{"formula": "single Rh adatom at a densely packed step edge of Ni(100)", "xc": "RPBE", "distance to the closest Ni atom at the foot of the step [Å]": 2.47, "Bader charge at the step's foot [e]": -0.19, "absolute Hirshfeld spin moment at the foot of the step [Bohr magnetons]": 1.09}